Computed values

[r2SCAN+rVV10] Gd,Ge-codoped polar orthorhombic (Pca2_1) Hf0.5Zr0.5O2 with Gd on 6.25% and Ge on 3.12% of the cation sites and compensating vacancies on 1.56% of the O sites, stress-free, one Zr15Hf14Gd2GeO63 SQS, monodomain, 1 = long axis, 3 = polarization direction with fluorite as the nonpolar reference: clamped-ion elastic constant C33 = 436 GPa
[HISS] O interstitial near the amorphous Al2O3/amorphous InGaZnO4 interface, 0.9 Å from interface 2 in a-Al2O3, bonded to 2 O for q = +2 and to 3 Al for q = -2 (remark: one site in one model; not converged with the cell's size; its depth differs with its charge; the same calculation in HSE06 missed its lab check): effective correlation energy U (charge +1) = 1.21 eV, effective correlation energy U (charge 0) = 1.54 eV
[ωB97M-V//r2SCAN+rVV10] SiHCl3 on non-crystalline Al2O3 with 7.2 F per nm², molecularly adsorbed at 0.90 per nm² (remark: not checked against measurements; one small patch, and a learned potential made the glass; the surface is metastable, as it has a lower form; at best metastable, as a reacted form is lower in r2SCAN+rVV10): adsorption energy (negative if bound) = -0.74 eV
[r²SCAN] vacancy-compensated, anion-doped Pca2₁ HfO2 with C on 1.56% of anion sites and 1.56% of O sites empty, zero stress, Hf32CO62 supercell, homogeneous polarization switching via the tetragonal phase (remark: not checked against measurements): switching barrier = 51.7 meV per formula unit, energy of the reversed state relative to the start, with the dopants left in place = 0.0 meV per formula unit, spontaneous polarization (half the charge switched along c) = 46.2 μC/cm²
[rev-vdW-DF2] adsorbate-free monoclinic ZrO2(001) surface, ordered monolayer of the phosphonic acid C12H27O3P (R-PO(OH)2 → RPO3H* + H*, R = dodecyl, H* on a surface anion), molecules packed at 3.73 per nm², 1 to a cell (remark: this kind of calculation missed its lab check; such tilts were far too large; includes a rearrangement of the surface): tilt of the tails from the surface normal = 49 degrees
[rev-vdW-DF2] CoCl adsorbed on the Al/Co-terminated (110) surface of CoAl precovered with Al at 14.3 nm⁻², 0.91 nm² of surface per periodic cell (remark: the surface itself rearranges; an adsorbed state may be short-lived): work function change on adsorption = 0.59 eV, highest harmonic wavenumber of the adsorbate = 299 cm-1
[r2SCAN+rVV10] glassy Nb2O5, reaction Nb-O + HBr → Nb-Br + H-O of one molecule with one Nb-O bond, product side, one reacting bond of 3.39 Å picked for a low-energy TS, attacked Nb centre bearing 5 O, departing O bearing 2 Nb at 113° and 134° to the reacting bond (remark: a learned potential made the glass; other bonds change too; the molecule falls apart with no barrier; the attacked bond doesn't fully break): distance from the attacked Nb to the leaving O = 3.42 Å, distance from the attacked Nb to the molecule's Br = 2.80 Å, distance from the molecule's Br to the transferred H = 2.70 Å, distance from the leaving O to the transferred H = 0.98 Å
[transition-state theory on r2SCAN+rVV10] Pd adatom on Ir(111) (remark: this method missed its lab check on barriers): rate per path of hopping in the easiest direction (25 °C) = 9.4e+08 s⁻¹, rate per path of hopping in the easiest direction (100 °C) = 4.3e+09 s⁻¹, rate per path of hopping in the easiest direction (250 °C) = 2.5e+10 s⁻¹, rate per path of hopping in the easiest direction (400 °C) = 6.5e+10 s⁻¹
[LC-ωPBE-D3(BJ)/SMD//B3LYP-D4] OH⁻-induced splitting of MoO2(OH)-OMoO2OH (MoO3 model cluster) at its Mo–O bond under aqueous conditions, hydrolysis route, +1 explicit H2O, 1 M etchant (remark: this method missed its lab check; the change with temperature is unreliable; the metal has fewer neighbors than in many solids, so may react far more easily than its film; the metal may hold too few waters; with so few waters the barrier may be far off; ωB97M-V's barriers on metals are below measured ones; forms with a further bridge, which can be much lower, were left out): log10 of the Eyring rate per bond in s⁻¹ (80 °C, 1 mol/L of etchant) = 10.8
[CCSD(T)//ωB97X-D3(BJ)] bimolecular gas-phase addition step H2S + MoOCl4 → Mo(OH)(SH)Cl4 (remark: not checked against measurements; its basis overbinds saddles with such heavy atoms, so the barrier is probably too low): activation enthalpy at 298 K (from separated reactants, singlet path) = 131.6 kJ/mol
[PW6B95-D3(BJ)//ωB97X-D3(BJ)] gas-phase reaction HfCp2Cl2 + Si(NH2)4 → Hf(NH2)CpCl2 + Si(NH2)3(cyclo[CHCHCHCHCH]), second reactant: a molecular model of an amino group; surface modeled: silicon nitride (remark: not checked against measurements; the saddle lies below the separated products; another of the model's groups binds in the highest saddle, which may lie too low): activation enthalpy at 298 K (from separated reactants, singlet path) = 105.1 kJ/mol
[RPBE ΔSCF on r2SCAN+rVV10 geometries] bare C54-TiSi2(001), O atom (in C3CoO3; bonded to C, and to Ti of the surface; O-C 1.23 Å, O-surface Ti 2.11 Å) of reacted Co(CO)3(NO) (split into C3CoO3 (on Si and Ti), N (on Si and Ti) and O (on Si and Ti)), coverage 0.64 per nm² (remark: not checked against measurements; the thin slab distorts; the surface is metastable, as it has a lower form; other products may be lower): core-level O 1s binding-energy shift (relative to O bonded to C in gaseous Co(CO)3(NO), after adding the adsorbate-free surface's work function) = -4.33 eV
[transition-state theory on rev-vdW-DF2//r2SCAN+rVV10] Cl-terminated m-HfO2(-111) (9.2 Cl nm⁻²), ligand transfer Cl* + CF3COOH → CF3COO* + HCl, which hands CF3COO to a top Hf atom (originally bonded to 4 O and 3 Cl), simulation cell with a 1.31 nm² cross-section parallel to the surface (remark: r2SCAN+rVV10 missed its lab check on barriers; a lower path may exist; includes the strain of a crowded layer): log10 of the rate of crossing the barrier in s⁻¹ (from the gas at 1 Torr, per free site, 150 °C) = -9.7, log10 of the rate of crossing the barrier in s⁻¹ (from the gas at 1 Torr, per free site, 250 °C) = -7.8, log10 of the rate of crossing the barrier in s⁻¹ (from the gas at 1 Torr, per free site, 350 °C) = -6.6, log10 of the rate constant of crossing the barrier in s⁻¹ (from the adsorbed state, 150 °C) = -2.7, log10 of the rate constant of crossing the barrier in s⁻¹ (from the adsorbed state, 250 °C) = 0.0, log10 of the rate constant of crossing the barrier in s⁻¹ (from the adsorbed state, 350 °C) = 1.9
[r2SCAN on r2SCAN+rVV10 geometries] bare (101) surface of anatase TiO2, I atom (in H2ISi; bonded to Si, and to Ti of the surface) of reacted SiH2I2 (split into H2ISi (on O and Ti) and I (on Ti)), 0.86 nm⁻² coverage (remark: other products may be lower): Bader charge of I (ground state) = -0.54 e, Bader charge of I (with the core hole, counting its charge) = 0.13 e, adsorbate's gain of Bader electrons with the core hole (which overstates the charge transfer) = 0.19
[r2SCAN+rVV10] amorphous InGaZnO4, reaction In-O + NH3 → In-NH2 + H-O of one molecule with one In-O bond, at one 2.09 Å bond picked for a low transition state, with the attacked In bonded to 5 O, and the leaving O to 1 Zn and 2 In at angles of 93° and 132° to the bond, at the transition state (remark: a learned potential made the glass; other bonds change too; a higher saddle may lie on the way): Bader charge of the attacked In = 1.85 e, Bader charge of the leaving O = -1.27 e, Bader charge of the molecule's N = -1.34 e, Bader charge of the transferred H = 0.59 e
[PBEsol on rescaled r2SCAN geometries] Mo3Al in Pm-3n, freestanding (100) thin film (t = 1.42 nm), 11 atomic layers thick, two Al/Mo-terminated surfaces, T = 300 K, current parallel to the more resistive in-plane <100> axis (remark: not checked against measurements): ballistic conductance per width (Fermi level shifted by -0.2 eV) = 9.59 G₀/nm, ballistic conductance per width (Fermi level shifted by -0.1 eV) = 10.1 G₀/nm, ballistic conductance per width (Fermi level shifted by +0.1 eV) = 10.3 G₀/nm, ballistic conductance per width (Fermi level shifted by +0.2 eV) = 11.3 G₀/nm